When Nb5Ir7 in Pmm2, orthorhombic is calculated with r2SCAN, the mean Bader charge (Nb) is 1.29 e and the mean Bader charge (Ir) is -0.92 e.
We ran r2SCAN on Sr2Mn3Sb2O2 in I4/mmm and found that its mean Bader charge (Sr) is 1.51 e, its mean Bader charge (Mn) is 0.86 e, its mean Bader charge (Sb) is -1.35 e and its mean Bader charge (O) is -1.45 e.
We ran r2SCAN on Pd12Cu6Bi in R-3 and found that its mean Bader charge (Pd) is -0.19 e, its mean Bader charge (Cu) is 0.26 e and its mean Bader charge (Bi) is 0.74 e.
When Cs4As2O5 in Cm, monoclinic is calculated with r2SCAN+rVV10, the mean Bader charge (Cs) is 0.84 e, the mean Bader charge (As) is 1.60 e and the mean Bader charge (O) is -1.31 e.
When Ti4C2AsTe in P-6m2 is calculated with r2SCAN, the mean Bader charge (Ti) is 1.57 e, the mean Bader charge (C) is -2.05 e, the mean Bader charge (As) is -1.22 e and the mean Bader charge (Te) is -0.97 e.
We ran r2SCAN on Sc12MgAl3 in P4/mmm, tetragonal and found that its mean Bader charge (Sc) is 0.77 e, its mean Bader charge (Mg) is -1.15 e and its mean Bader charge (Al) is -2.40 e.
We ran r2SCAN+rVV10 on Ag3Ru(NH3)6(CN)6·2H2O in P-1, triclinic and found that its mean Bader charge (Ag) is 0.48 e, its mean Bader charge (Ru) is 1.41 e, its mean Bader charge (C) is 0.81 e, its mean Bader charge (O) is -1.22 e, its mean Bader charge (N) is -1.31 e and its mean Bader charge (H) is 0.47 e.
We ran r2SCAN on BaCu2Al3 in Cmcm and found that its mean Bader charge (Ba) is 1.06 e, its mean Bader charge (Cu) is -1.39 e and its mean Bader charge (Al) is 0.57 e.
When MgWNi6 in P4/mmm, tetragonal is calculated with r2SCAN, the mean Bader charge (Mg) is 1.59 e, the mean Bader charge (W) is 0.86 e and the mean Bader charge (Ni) is -0.41 e.
We ran r2SCAN on La3IrIn2 in Cmmm, orthorhombic and found that its mean Bader charge (La) is 1.29 e, its mean Bader charge (Ir) is -1.93 e and its mean Bader charge (In) is -0.96 e.
When Mg2Ir5ZnB2 in P4/mbm is calculated with r2SCAN, the mean Bader charge (Mg) is 1.66 e, the mean Bader charge (Ir) is -0.83 e, the mean Bader charge (Zn) is 0.46 e and the mean Bader charge (B) is 0.18 e.
We ran r2SCAN on Pb5Al3F19 in I4cm and found that its mean Bader charge (Pb) is 1.65 e, its mean Bader charge (Al) is 2.64 e and its mean Bader charge (F) is -0.85 e.
When SrTiRuO6 in P2, monoclinic is calculated with r2SCAN, the mean Bader charge (Sr) is 1.71 e, the mean Bader charge (Ti) is 2.32 e, the mean Bader charge (Ru) is 2.27 e and the mean Bader charge (O) is -1.05 e.
We ran r2SCAN on Zr3Ga7 in C2/m, monoclinic and found that its mean Bader charge (Zr) is 1.23 e and its mean Bader charge (Ga) is -0.53 e.
We ran r2SCAN on Ca3Mg2Cu4 in C2/m, monoclinic and found that its mean Bader charge (Ca) is 1.32 e, its mean Bader charge (Mg) is 1.16 e and its mean Bader charge (Cu) is -1.57 e.
When Fe3Ni2Rh3 in Immm, orthorhombic is calculated with r2SCAN, the mean Bader charge (Fe) is 0.66 e, the mean Bader charge (Ni) is -0.08 e and the mean Bader charge (Rh) is -0.61 e.